Computed values

Formula; Space group; Functional; Exothermicity of the reaction with Mg(s) [eV per Mg atom]; Mass of Mg taken up in step 1 relative to initial sample mass [%]
L12 ScGa₃; Pm-3m, No. 221; DFT-r2SCAN; 0.17; 9.6